Simulation summary

Formula  Case  Method  Remark  Result
addition reaction MoOCl3 + SiH4 → Mo(SiH3)(OH)Cl3 in the gas phase  -  ωB97M-V//ωB97X-D3(BJ)  -  Eckart tunnelling factor κ at 100 °C for the highest TS 6.1; Eckart tunnelling factor κ at 200 °C for the highest TS 2.7; Eckart tunnelling factor κ at 300 °C for the highest TS 1.9; Eckart tunnelling factor κ at 400 °C for the highest TS 1.6
bimolecular gas-phase abstraction step SiH3 + RuCl4 → SiH3Cl + RuCl3  -  ωB97M-V//ωB97X-D3(BJ)  -  Eckart tunneling factor at the highest transition state (100 °C, quartet path) 1; Eckart tunneling factor at the highest transition state (200 °C, quartet path) 1; Eckart tunneling factor at the highest transition state (300 °C, quartet path) 1; Eckart tunneling factor at the highest transition state (400 °C, quartet path) 1
gas-phase silylation ScCp2Cl + SiH4 → Sc(SiH3)Cp2 + HCl  -  ωB97M-V//ωB97X-D3(BJ)  -  Eckart tunnelling factor κ at 100 °C for the highest TS 1; Eckart tunnelling factor κ at 200 °C for the highest TS 1; Eckart tunnelling factor κ at 300 °C for the highest TS 1; Eckart tunnelling factor κ at 400 °C for the highest TS 1
the gas-phase abstraction Ru(cymene)(chd) + H → Ru(cyclo[C(CH(CH3)2)CHCHC(CH2)CHCH])(chd) + H2  chd: 1,3-cyclohexadiene, cymene: p-cymene  ωB97M-V//ωB97X-D3(BJ)  -  Eckart tunnelling factor κ at 100 °C for the highest TS 4.7; Eckart tunnelling factor κ at 200 °C for the highest TS 2.6; Eckart tunnelling factor κ at 300 °C for the highest TS 1.9; Eckart tunnelling factor κ at 400 °C for the highest TS 1.6
the gas-phase ligand exchange Ru(CH3)Cp(CO)2 + AlH3 → RuHCp(CO)2 + AlH2(CH3)  -  ωB97M-V//ωB97X-D3(BJ)  -  Eckart tunnelling factor κ at 100 °C for the highest TS 1.2; Eckart tunnelling factor κ at 200 °C for the highest TS 1.1; Eckart tunnelling factor κ at 300 °C for the highest TS 1.1; Eckart tunnelling factor κ at 400 °C for the highest TS 1
gas-phase reaction SiH2Cl2 + H2O2 → SiH2ClOOH + HCl  -  ωB97M-V//ωB97X-D3(BJ)  -  Eckart tunnelling factor κ at 100 °C for the highest TS 1.1; Eckart tunnelling factor κ at 200 °C for the highest TS 1.1; Eckart tunnelling factor κ at 300 °C for the highest TS 1; Eckart tunnelling factor κ at 400 °C for the highest TS 1
bimolecular gas-phase abstraction step CH3 + ScCl3 → CH3Cl + ScCl2  -  ωB97M-V//ωB97X-D3(BJ)  -  Eckart tunnelling factor κ at 100 °C for the highest TS 1; Eckart tunnelling factor κ at 200 °C for the highest TS 1; Eckart tunnelling factor κ at 300 °C for the highest TS 1; Eckart tunnelling factor κ at 400 °C for the highest TS 1
gas-phase reaction SiBr4 + CH3OH → SiBr3OCH3 + HBr  -  ωB97M-V//ωB97X-D3(BJ)  -  Eckart tunnelling factor κ at 100 °C for the highest TS 1; Eckart tunnelling factor κ at 200 °C for the highest TS 1; Eckart tunnelling factor κ at 300 °C for the highest TS 1; Eckart tunnelling factor κ at 400 °C for the highest TS 1
addition reaction VOCl3 + CH3OH → V(CH3O)(OH)Cl3 in the gas phase  -  ωB97M-V//ωB97X-D3(BJ)  -  Eckart tunnelling factor κ at 100 °C for the highest TS 5.5; Eckart tunnelling factor κ at 200 °C for the highest TS 2.6; Eckart tunnelling factor κ at 300 °C for the highest TS 1.9; Eckart tunnelling factor κ at 400 °C for the highest TS 1.6
the gas-phase oxidative addition IrCp(CO) + CH4 → IrH(CH3)Cp(CO)  -  ωB97M-V//ωB97X-D3(BJ)  -  Eckart transmission coefficient κ at 100 °C (highest TS, triplet pathway) 1.8; Eckart transmission coefficient κ at 200 °C (highest TS, triplet pathway) 1.4; Eckart transmission coefficient κ at 300 °C (highest TS, triplet pathway) 1.3; Eckart transmission coefficient κ at 400 °C (highest TS, triplet pathway) 1.2
gas-phase conversion of the N,N'-dimethylacetamidinate complex Ir(Me-amd)(CO)2 to IrH(Me-amd)(NH2)(CO)2 by oxidative addition of NH3  Me-amd: N,N'-dimethylacetamidinate  ωB97M-V//ωB97X-D3(BJ)  -  Eckart tunnelling factor κ at 100 °C for the highest TS 4.4; Eckart tunnelling factor κ at 200 °C for the highest TS 2.3; Eckart tunnelling factor κ at 300 °C for the highest TS 1.7; Eckart tunnelling factor κ at 400 °C for the highest TS 1.5
the gas-phase reaction Hf(CH3O)(MeCp)2(CH3) + cyclo[NHSiH2NHSiH2] → Hf(cyclo[NSiH2NHSiH2])(CH3O)(MeCp)(CH3) + MeCpH  second reactant: a molecular model of a silazane ring of two Si; surface modeled: silicon nitride; MeCpH: 1-methylcyclopentadiene  ωB97M-V//ωB97X-D3(BJ)  -  Eckart tunnelling factor κ at 100 °C for the highest TS 4.2; Eckart tunnelling factor κ at 200 °C for the highest TS 2.3; Eckart tunnelling factor κ at 300 °C for the highest TS 1.7; Eckart tunnelling factor κ at 400 °C for the highest TS 1.5
ligand-exchange pathway from GaF3 + BH3 to GaHF2 + BH2F in the gas phase  -  ωB97M-V//ωB97X-D3(BJ)  -  Eckart tunnelling factor κ at 100 °C for the highest TS 1; Eckart tunnelling factor κ at 200 °C for the highest TS 1; Eckart tunnelling factor κ at 300 °C for the highest TS 1; Eckart tunnelling factor κ at 400 °C for the highest TS 1
the gas-phase oxygen transfer PtCl2(CO) + N2O → PtOCl2(CO) + N2  -  ωB97M-V//ωB97X-D3(BJ)  -  Eckart-barrier tunneling enhancement factor at the highest saddle point of the singlet route at 100 °C 2; Eckart-barrier tunneling enhancement factor at the highest saddle point of the singlet route at 200 °C 1.5; Eckart-barrier tunneling enhancement factor at the highest saddle point of the singlet route at 300 °C 1.3; Eckart-barrier tunneling enhancement factor at the highest saddle point of the singlet route at 400 °C 1.2
gas-phase reaction MoO2Br2 + Si(NH2)(OSiH3)3 → MoO2(NH2)Br + SiBr(OSiH3)3  second reactant: a molecular model of an amino group on oxide; surface modeled: silicon oxynitride  ωB97M-V//ωB97X-D3(BJ)  another of the model's groups binds in the highest saddle, which may lie too low  Eckart tunnelling factor κ at 100 °C for the highest TS 1; Eckart tunnelling factor κ at 200 °C for the highest TS 1; Eckart tunnelling factor κ at 300 °C for the highest TS 1; Eckart tunnelling factor κ at 400 °C for the highest TS 1
gas-phase oxidative addition of Si2H6 to PtCl2(CO) to form Pt(SiH3)2Cl2(CO)  -  ωB97M-V//ωB97X-D3(BJ)  -  Eckart tunnelling factor κ at 100 °C for the highest TS 1; Eckart tunnelling factor κ at 200 °C for the highest TS 1; Eckart tunnelling factor κ at 300 °C for the highest TS 1; Eckart tunnelling factor κ at 400 °C for the highest TS 1